Task: estimate the hybrid DFT (HSE06) result for KAg3ZrSe2S2 (Cmm2).
Answer: computed band gap Eg 2.18 eV

Task: estimate the rMS-RPBEl result for AlHfGe (Cmcm).
Answer: V/N 17.7 Å³ per atom

Task: estimate the r2SCAN0 result for CAuClSe (Cmcm).
Answer: computed min. direct gap 3.923 eV

Q: What does DFT-PBEsol give for FeMn5C2 (Pmn2_1) (6 GPa)?
A: The electronic DOS in a window of about ±0.4 eV centered on the Fermi energy is 1.121 states/eV per atom.

Q: What does DFT (r2SCAN) give for NbAg2CuS3Te (Cm) (Cm ordering, 50% unlike pairs)?
A: The E_form is -0.56 eV atom⁻¹.

Q: What does MEAM (force field) give for Cu3Au-type Pt3Ti (ε = -3% along [110], all other strain components zero)?
A: The E_strained − E_unstrained is 17.87 meV/atom and the uniaxial normal stress (compression negative) is -13.15 GPa.

Q: What does mBEEF give for MoAg (Pmma)?
A: The V/N is 16.0 Å³ per atom.

Task: estimate the DFT-PBEsol result for HfAg3F7 (Cm).
Answer: lattice constant a 7.549 Å, lattice parameter b 7.720 Å, unit-cell parameter c 6.225 Å, volumetric mass density 6.697 g/cm³, mean nearest-neighbour (NN) spacing 2.113 Å and conventional unit cell angle β 119.8 °

Task: estimate the rVV10 result for carbon disulfide (Pnma).
Answer: V/N 25.0 Å³ per atom

Q: What does DFT-PBEsol give for PdSrAs (P-6m2)?
A: The bulk modulus B0 is 72 GPa.

Task: estimate the DFT-PBEsol result for SnBi2SrO6 (R3).
Answer: V/N 15.5 Å³ per atom

Q: What does DFT-PBEsol give for CoPdSr2Si2 (P-4m2)?
A: The S-wave velocity of the polycrystalline material is 2.147 km/s and the θD from the mean sound velocity is 247.7 K.

Task: estimate the N12 result for PbV5 (Cmmm).
Answer: electronic DOS in a window of about ±0.2 eV centered on the Fermi energy 0.977 states/eV per atom

Q: What does mBEEF give for PtMnS2 (R-3m) (collinear AFM, moments changing sign from one (11-20) plane to the next)?
A: The net magnetic moment μ is 0.00 μ_B/atom.

Q: What does AM05 give for eta-manganese(II) nitride (I4/mmm) (NM calculation)?
A: The electronic DOS in a window of about ±0.4 eV centered on the Fermi energy is 1.607 states/eV per atom.

Task: estimate the DFT (r2SCAN) result for Au3Pd2La2 (C2/m).
Answer: computed band gap Eg 0.00 eV

Q: What does PET-OMat-S (machine-learned potential) give for CrHf4N5 (R-3m) (remark: without LO-TO splitting)?
A: The highest Γ-point phonon frequency is 539 cm-1.

Q: What does DFT (r2SCAN) give for cesium tetrachloromanganate(II) (I4/mmm) (remark: not the ground state)?
A: The bulk modulus B0 is 21 GPa.

Q: What does WC give for Au2Pd6Mo (C2/m)?
A: The electronic DOS in a window of about ±0.2 eV centered on the Fermi energy is 0.932 states/eV per atom.

Task: estimate the DFT-PBEsol result for Ni4Ag5Cu (P4/mmm).
Answer: E_form 0.25 eV atom⁻¹

Q: What does PET-OMat-S (machine-learned potential) give for Sc3IrZn2 (P4/mmm)?
A: The V/N is 18.1 Å³ per atom.

Q: What does DFT-PBEsol give for PbZr3C (Cmcm) (lattice parameters set to Zr3GaC values)?
A: The computed band gap Eg is 0.00 eV.

Task: estimate the DFT (r2SCAN) result for Ga3AlN2As2 (R3m).
Answer: V/N 16.7 Å³ per atom

Q: What does r2SCAN+rVV10 give for C3I3N3 (R-3c) (at 3 GPa)?
A: The electron effective mass m* is 0.88 m_e.

Q: What does DFT (r2SCAN) give for Mn4P3 (C2/m) (6 GPa)?
A: The V/N is 12.1 Å³ per atom.

Task: estimate the DFT (r2SCAN) result for CuYS2 (R-3m).
Answer: hole effective mass (harmonic mean over directions) 0.629 m_e

Q: What does hybrid DFT (HSE06) give for Pt2WS3Se3 (Cm)?
A: The computed band gap Eg is 0.00 eV.

Q: What does hybrid DFT (HSE06) give for CsClF6 (R-3m) (remark: doubtful: two programs disagree under PBEsol)?
A: The unit-cell parameter c is 15.48 Å.

Q: What does GFN1-xTB (tight binding) give for VMo3S8 (Pmm2) (remark: doubtful: it relaxed to a cell whose proportions differ from the given one's by over 8%)?
A: The electronic DOS in a window of about ±0.4 eV centered on the Fermi energy is 0.486 states/eV per atom.

Q: What does DFT (r2SCAN) give for SiGe5O12 (Cm) (1.5 GPa)?
A: The computed band gap Eg is 4.22 eV.

Q: What does r2SCAN+SOC give for In2PSb (P-4m2)?
A: The V/N is 24.3 Å³ per atom.

Q: What does DFT-PBEsol give for RhC6N6H3 (P-31m) ((0001) biaxial strain, ε∥ = +2.4%, ε⊥ = 0)?
A: The computed min. direct gap is 5.172 eV.